Calculated properties

At the PET-OMat-S (machine-learned potential) level, SnAs (space group Fm-3m) (on the lattice of SnSb) shows a shear modulus (Hill average) of 22.37 GPa, a Young's modulus (Hill average) of 50.00 GPa, an elastic constant C11 of 58.57 GPa, an elastic constant C12 of 3.42 GPa, an elastic constant C44 of 19.44 GPa and a Poisson's ratio (Hill average) of 0.118. At the EAM (force field) level, Co2PtNi2 (space group R3m) shows a shear modulus (Hill average) of 60.59 GPa, a Young's modulus (Hill average) of 163.3 GPa, an elastic constant C11 of 278.6 GPa, an elastic constant C12 of 140.5 GPa, an elastic constant C13 of 119.5 GPa and an elastic constant C33 of 295.0 GPa. According to rigid-ion Morse (force field), ordered Sn0.25Si0.75O2 (space group C2) has a shear modulus (Hill average) of 21.64 GPa and a Young's modulus (Hill average) of 37.64 GPa. According to rigid-ion Morse (force field), MgCo2O3 (space group Cmc21) has a shear modulus (Hill average) of 32.27 GPa, a Young's modulus (Hill average) of 88.69 GPa, a Poisson's ratio (Hill average) of 0.374, a longitudinal speed of sound in a polycrystal of 6.049 km/s, a transverse speed of sound in a polycrystal of 2.713 km/s and an elastic Debye temperature of 397.9 K. At the DFT (PBE) level, ZrO2 (space group P42/nmc) shows a shear modulus (Hill average) of 53.48 GPa, a Young's modulus (Hill average) of 144.9 GPa, an elastic constant C11 of 342.4 GPa, an elastic constant C12 of 212.9 GPa and an elastic constant C13 of 51.22 GPa. When ZrO2 (P42/nmc) is measured, the Young's modulus is 207 GPa (tetragonal, ceramic). When ZrO2 (baddeleyite, P21/c) is measured, the shear modulus is 97 GPa. According to SevenNet-0 (machine-learned potential), Zr2CTl MAX phase (in the Zr2CSn lattice) has a shear modulus (Hill average) of 44.44 GPa, a Young's modulus (Hill average) of 119.3 GPa, an elastic constant C11 of 182.5 GPa, an elastic constant C12 of 88.02 GPa, an elastic constant C13 of 104.8 GPa and an elastic constant C33 of 176.3 GPa. According to PET-OMat-S (machine-learned potential), PtPdGeSi (space group Pmn21) has a shear modulus (Hill average) of 53.15 GPa and a Young's modulus (Hill average) of 142.1 GPa. According to MACE-MPA-0 (machine-learned potential), IrPt3Ge2Si2 (space group Pm) has a shear modulus (Hill average) of 63.96 GPa, a Young's modulus (Hill average) of 171.8 GPa, a Poisson's ratio (Hill average) of 0.343, a longitudinal speed of sound in a polycrystal of 4.564 km/s, a transverse speed of sound in a polycrystal of 2.229 km/s and an elastic Debye temperature of 297.2 K. According to DFT (LDA), AgCoO2 (space group R-3m) (on the lattice of NaCoO2) has a shear modulus (Hill average) of 29.53 GPa, a Young's modulus (Hill average) of 86.05 GPa, an elastic constant C11 of 432.6 GPa, an elastic constant C12 of 246.8 GPa and an elastic constant C13 of 316.6 GPa. At the MACE-MPA-0 (machine-learned potential) level, YCuS2O8 (space group Amm2) (remark: doubtful: it relaxed to a cell whose proportions differ from the given one's by over 8%) shows a shear modulus (Hill average) of 14.63 GPa, a Young's modulus (Hill average) of 38.73 GPa, a Poisson's ratio (Hill average) of 0.324, a longitudinal speed of sound in a polycrystal of 4.207 km/s, a transverse speed of sound in a polycrystal of 2.148 km/s and an elastic Debye temperature of 290.3 K. At the MACE-MPA-0 (machine-learned potential) level, Ti3Nb2C2N3 (space group Imm2) shows a shear modulus (Hill average) of 158.7 GPa, a Young's modulus (Hill average) of 400.4 GPa, a Poisson's ratio (Hill average) of 0.261, a longitudinal speed of sound in a polycrystal of 8.790 km/s, a transverse speed of sound in a polycrystal of 4.996 km/s and an elastic Debye temperature of 759.3 K. According to MACE-MPA-0 (machine-learned potential), CaZrNi6Si4 (space group P6/mmm) has a shear modulus (Hill average) of 80.73 GPa, a Young's modulus (Hill average) of 201.9 GPa, an elastic constant C11 of 221.0 GPa, an elastic constant C12 of 70.80 GPa, an elastic constant C13 of 88.32 GPa and an elastic constant C33 of 292.3 GPa. According to DFT (r2SCAN), ordered AlP0.25As0.75 (space group Pmm2) (in the Ga4PAs3 lattice) has a shear modulus (Hill average) of 47.04 GPa, a Young's modulus (Hill average) of 118.5 GPa, a Poisson's ratio (Hill average) of 0.259, a longitudinal speed of sound in a polycrystal of 6.510 km/s and a transverse speed of sound in a polycrystal of 3.712 km/s. At the revTPSS level, cubic perovskite CsCaBr3 (space group Pm-3m) shows a shear modulus (Hill average) of 11.52 GPa, a Young's modulus (Hill average) of 29.00 GPa, an elastic constant C11 of 45.30 GPa, an elastic constant C12 of 7.40 GPa and an elastic constant C44 of 8.16 GPa. According to DFT (PBE), RuAs4 (space group P21/c) has a shear modulus (Hill average) of 65.66 GPa, a Young's modulus (Hill average) of 164.2 GPa, a Poisson's ratio (Hill average) of 0.251, a longitudinal speed of sound in a polycrystal of 5.350 km/s, a transverse speed of sound in a polycrystal of 3.087 km/s and an elastic Debye temperature of 380.3 K. According to PET-MAD-S 1.6 (machine-learned potential), Al4P3As (space group Pmm2) has a shear modulus (Hill average) of 45.66 GPa, a Young's modulus (Hill average) of 114.2 GPa, a Poisson's ratio (Hill average) of 0.250, a Vickers hardness (empirical estimate) of 6.895 GPa, a longitudinal speed of sound in a polycrystal of 7.108 km/s and a transverse speed of sound in a polycrystal of 4.102 km/s. At the DFT (PBEsol) level, Ca3Sr (space group Pm-3m) shows a shear modulus (Hill average) of 6.43 GPa, a Young's modulus (Hill average) of 17.03 GPa, an elastic constant C11 of 19.55 GPa, an elastic constant C12 of 14.35 GPa, an elastic constant C44 of 11.61 GPa and a Poisson's ratio (Hill average) of 0.324. At the PET-MAD-S 1.6 (machine-learned potential) level, alpha-WO3 (space group P4/nmm) shows a shear modulus (Hill average) of 85.62 GPa, a Young's modulus (Hill average) of 215.0 GPa, an elastic constant C11 of 308.7 GPa, an elastic constant C12 of 168.5 GPa, an elastic constant C13 of 82.61 GPa and an elastic constant C33 of 156.8 GPa. At the PET-OMAD-S (machine-learned potential) level, CuAlSiSe4 (space group Aem2) shows a shear modulus (Hill average) of 23.28 GPa, a Young's modulus (Hill average) of 59.20 GPa, a highest zone-centre vibration of the computed cell of 421.4 cm⁻¹ and an energy relative to the I-4 order of 105.0 meV/atom. At the DFT (PBE) level, trigonal Te (space group P3121) (remark: doubtful) shows a shear modulus (Hill average) of 16.93 GPa, a Young's modulus (Hill average) of 41.05 GPa, an elastic constant C11 of 34.25 GPa, an elastic constant C12 of 7.94 GPa, an elastic constant C13 of 21.71 GPa and an elastic constant C33 of 66.72 GPa. Experiment gives it a shear modulus of 15.5 GPa (trigonal, polycrystal, 293 K), a Young's modulus of 41.2 GPa (A8), a C11 of 34.4 GPa (single crystal), a C12 of 9 GPa (single crystal, 293 K, ultrasonic), a C13 of 24.5 GPa (single crystal) and a C33 of 72.2 GPa (single crystal, 295 K, sound velocity). According to MACE-MPA-0+D3(BJ) (machine-learned potential), Mg2ZnSTe2 (space group P3m1) has a shear modulus (Hill average) of 11.28 GPa, a Young's modulus (Hill average) of 31.04 GPa, an elastic constant C11 of 57.25 GPa, an elastic constant C12 of 35.48 GPa, an elastic constant C13 of 26.66 GPa and an elastic constant C33 of 84.22 GPa. At the PET-MAD-S 1.6 (machine-learned potential) level, ordered In0.5Ga0.25Al0.25N (space group P3m1) shows a shear modulus (Hill average) of 76.77 GPa, a Young's modulus (Hill average) of 199.3 GPa, an elastic constant C11 of 270.8 GPa, an elastic constant C12 of 113.2 GPa, an elastic constant C13 of 96.91 GPa and an elastic constant C33 of 328.8 GPa. According to MACE-MPA-0 (machine-learned potential), LuGa2AlO6 (space group R3) has a shear modulus (Hill average) of 79.69 GPa, a Young's modulus (Hill average) of 207.9 GPa, an elastic constant C11 of 322.8 GPa, an elastic constant C12 of 153.9 GPa, an elastic constant C13 of 99.44 GPa and an elastic constant C33 of 266.5 GPa. According to MACE-MPA-0 (machine-learned potential), HfGe2WO8 (space group Cmm2) has a shear modulus (Hill average) of 96.86 GPa and a Young's modulus (Hill average) of 247.5 GPa.